Computed values

AlN, Zr_Al–Zn_Al center, charge +1, spin 1/2, about Cs symmetry, nucleus: Al with 4 N at 1.87 to 1.90 Å, 1.9 Å from the atom with the most spin, mean of 2 alike | DD-PBE0 on HSE06 geometries (remark: the isotropic part lacks core polarization) | isotropic ²⁷Al hyperfine coupling a: -23.8 MHz | axial ²⁷Al hyperfine coupling b (A∥ = a + 2b): 0.99 MHz
corundum (Al2O3), Cl_O–Ca_Al center, charge +1, spin 1/2, about C1 symmetry, nucleus: Al with 6 O at 1.78 to 2.22 Å, 2.22 Å from the atom with the most spin | r2SCAN on HSE06 geometries (remark: the isotropic part lacks core polarization) | isotropic ²⁷Al hyperfine coupling a: -17.6 MHz | axial ²⁷Al hyperfine coupling b (A∥ = a + 2b): 0.37 MHz